Computed values

Calculations on a rutile cell of 12 TiO2 formula units in which 2 Zn and 4 Sb occupy Ti sites (lowest arrangement found, stress-free, space group Cmmm) with PBEsol (remark: not checked against measurements) yield a lowest Γ-point optical phonon frequency (36-atom cell, no LO-TO splitting) of 89 1/cm and a frequency of the highest zone-center optical mode (36 atoms per cell, no LO/TO splitting) of 786 1/cm.
With PBEsol, we obtain for perovskite-phase BaTiO3 with Na occupying 1 of the Ba sites and Nb occupying 1 of the Ti sites in 8 formula units (single SQS, zero stress, space group R3m) (remark: not checked against measurements) a lowest Γ-point optical phonon frequency (40-atom cell, no LO-TO splitting) of 92 1/cm and a frequency of the highest zone-center optical mode (40 atoms per cell, no LO/TO splitting) of 798 1/cm.
With PBEsol, we obtain for a (001)-stacked superlattice of perovskite-structured SrTiO3 and SrHfO3 (3/1 cation-layer stacking, stress-free Pc structure) (remark: not checked against measurements; its symmetry isn't settled) a lowest Γ-point optical phonon frequency (80-atom cell, no LO-TO splitting) of 26 1/cm and a frequency of the highest zone-center optical mode (80 atoms per cell, no LO/TO splitting) of 846 1/cm.
Calculations on perovskite-phase SrHfO3 with Zn occupying 1 of the Sr sites in 8 formula units (at zero stress, in Pm) with PBEsol (remark: not checked against measurements) yield a lowest Γ-point optical phonon frequency (40-atom cell, no LO-TO splitting) of 70 1/cm and a frequency of the highest zone-center optical mode (40 atoms per cell, no LO/TO splitting) of 816 1/cm.
With PBEsol, we obtain for a (110) superlattice of rock-salt MgO and ZnO (3 and 1 cation planes in turn, stress-free, space group Pmmm) (remark: not checked against measurements) a lowest Γ-point optical phonon frequency (16-atom cell, no LO-TO splitting) of 146 1/cm and a frequency of the highest zone-center optical mode (16 atoms per cell, no LO/TO splitting) of 566 1/cm.
Calculations on (In, Cl) co-doped rutile TiO2 with 1 In replacing Ti and 1 Cl replacing O in 16 formula units (lowest in energy of the arrangements tried, relaxed to σij = 0, Cm space group) with PBEsol (remark: not checked against measurements; the rutile cell can't hold a distortion that may lower it) yield a lowest Γ-point optical phonon frequency (48-atom cell, no LO-TO splitting) of 43 1/cm and a frequency of the highest zone-center optical mode (48 atoms per cell, no LO/TO splitting) of 816 1/cm.
With PBEsol, we obtain for perovskite-phase BaTiO3 with Zn occupying 1 of the Ba sites in 8 formula units (space group P4mm, zero stress) (remark: not checked against measurements) a lowest Γ-point optical phonon frequency (40-atom cell, no LO-TO splitting) of 82 1/cm and a frequency of the highest zone-center optical mode (40 atoms per cell, no LO/TO splitting) of 786 1/cm.